Computed values

Be2(BO3)F in Pbca | r2SCAN meta-GGA | net magnetic moment μ 0.00 Bohr magnetons per atom